According to DFT-r2SCAN, Ti solute atom at the Σ3 (112) symmetric tilt grain boundary about [1-10] in fcc Cu (substitutional at the most compressed Cu site, one solute per 0.63 nm²) (remark: this method missed its lab check) has a ΔE_seg (bulk Cu substitutional reference, negative = exothermic segregation) of 0.33 eV.